PBEsol gives SrNb2Pt2 [I4/mmm] (remark: doubtful: the cell is unstable against strain in DFT) an elastic constant C11 of 155.8 GPa, an elastic constant C12 of 86.61 GPa, an elastic constant C13 of 122.4 GPa, an elastic constant C33 of 178.9 GPa and an elastic constant C44 of -38.54 GPa.

PBEsol gives YGaAs2 [P-4m2] (remark: doubtful: the cell is unstable against strain in DFT) an elastic constant C11 of 81.79 GPa, an elastic constant C12 of 26.85 GPa, an elastic constant C13 of 48.23 GPa, an elastic constant C33 of 98.45 GPa and an elastic constant C44 of -20.44 GPa.

MACE-MPA-0 (machine-learned potential) gives Ti2Ir3Ga [P4/mmm] (remark: doubtful: the cell is unstable against strain in DFT) an elastic constant C11 of 167.5 GPa, an elastic constant C12 of 263.4 GPa, an elastic constant C13 of 185.8 GPa, an elastic constant C33 of 382.7 GPa and an elastic constant C44 of 79.50 GPa.

SevenNet-l3i5+D3(BJ) (machine-learned potential) predicts that AuNbF6 [Fm-3m] (remark: doubtful: the cell is unstable against strain in DFT) has an elastic constant C11 of 39.75 GPa, an elastic constant C12 of 29.32 GPa and an elastic constant C44 of 0.20 GPa.

PET-MAD-S 1.6 (machine-learned potential) gives In3Al2N4Sb [R3m] an elastic constant C11 of 188.1 GPa, an elastic constant C12 of 88.34 GPa, an elastic constant C13 of 22.79 GPa, an elastic constant C33 of 136.4 GPa and an elastic constant C44 of -14.35 GPa.

MACE-MPA-0 (machine-learned potential) gives Au2CuAl3 [P-3m1] (remark: doubtful: the cell is unstable against strain in DFT) an elastic constant C11 of 132.5 GPa, an elastic constant C12 of 103.0 GPa, an elastic constant C13 of 84.01 GPa, an elastic constant C33 of 125.8 GPa and an elastic constant C44 of 1.46 GPa.

MACE-MPA-0 (machine-learned potential) predicts that LiOsF6 [P312] has an elastic constant C11 of 37.19 GPa, an elastic constant C12 of 13.56 GPa, an elastic constant C13 of 7.39 GPa, an elastic constant C33 of 45.88 GPa and an elastic constant C44 of -1.06 GPa.

PBEsol gives KVI3 [P63/mmc] (remark: not the ground state) an elastic constant C11 of 27.00 GPa, an elastic constant C12 of 11.39 GPa, an elastic constant C13 of 7.01 GPa, an elastic constant C33 of 28.49 GPa, an elastic constant C44 of -4.40 GPa and a largest spin moment on one atom of 2.693 μB.

PBEsol predicts that BaSiF6 [R-3] has an elastic constant C11 of 30.23 GPa, an elastic constant C12 of 4.80 GPa, an elastic constant C13 of 2.03 GPa, an elastic constant C33 of 43.09 GPa and an elastic constant C44 of 15.24 GPa.

PBEsol gives TiVSi [P4/nmm] (remark: doubtful: the cell is unstable against strain in DFT) an elastic constant C11 of 191.7 GPa, an elastic constant C12 of 212.6 GPa, an elastic constant C13 of 90.09 GPa, an elastic constant C33 of 371.5 GPa and an elastic constant C44 of 99.74 GPa.

HSE06 predicts that LaScCu2O2Te2 [P4mm] (remark: doubtful: the cell is unstable against strain in DFT) has an elastic constant C11 of 152.2 GPa, an elastic constant C12 of 44.67 GPa, an elastic constant C13 of 49.94 GPa, an elastic constant C33 of 104.4 GPa and an elastic constant C44 of -46.78 GPa.

WC predicts that GaSbO4 [F-43m] has an elastic constant C11 of 93.17 GPa and an elastic constant C12 of 76.59 GPa.